Task: estimate the PBEsol result for cubic MoCo (No. 221) (remark: not the ground state).
Answer: density 9.914 g/cm³, mean distance to the nearest neighbour 2.564 Å, lattice constant a 2.960 Å and mean distance from the Mo site to its 8 nearest neighbours 2.564 Å